First-principles data

r²SCAN run on Cs-K-Ag-Bi compound Cs3KAg2Bi2 in Pm (remark: doubtful: it includes the strain energy of another functional's geometry) finished: E_mix (ref. K2AgBi and Cs2AgBi, both Cmcm) = 9.681 meV per atom
PBE+D3(BJ) run on Cs-K-Ag-Bi compound CsK3Ag2Bi2 in Pm finished: E_mix (ref. K2AgBi and Cs2AgBi, both Cmcm) = 14.43 meV per atom